First-principles data

Formula & Symmetry & Theory & D(E_F) with spin-orbit interaction [per eV per atom] \\
\hline
orthorhombic Bi3In2Cs3 & Cmcm, #63 & r²SCAN+rVV10 & 0.03 \\